K2BaNpO5 (Immm)
functional: r2SCAN+U
heat of formation: -2.73 eV/atom

Sc4Ni3Cu2 (C2/m)
functional: DFT-r2SCAN
heat of formation: -0.30 eV/atom

ZnIn (Pm-3m)
functional: DFT-r2SCAN
heat of formation: 0.17 eV/atom

Ba3Sr2Ag3 (Cmcm)
functional: DFT-r2SCAN
heat of formation: -0.18 eV/atom

Ba3Zn2Sb4 (C2/m)
functional: r2SCAN+rVV10
heat of formation: -0.93 eV/atom

Sc3Cr2Mn7 (C2)
functional: DFT-r2SCAN
heat of formation: -0.03 eV/atom

Na4Al3Si9O24Cl (P1)
functional: DFT-r2SCAN
heat of formation: -2.96 eV/atom

KPb2YBr8 (P2/m)
functional: r2SCAN+rVV10
heat of formation: -1.53 eV/atom

antiperovskite Mn3PtN (Pm-3m)
functional: DFT-r2SCAN
heat of formation: -0.66 eV/atom

VFe2Pd9 (P4/mmm)
functional: DFT-r2SCAN
heat of formation: -0.19 eV/atom

La2Rh4AgSb3 (P-4m2)
functional: DFT-r2SCAN
heat of formation: -0.82 eV/atom

FeNbO4 (Pnc2)
functional: r2SCAN+U
heat of formation: -2.46 eV/atom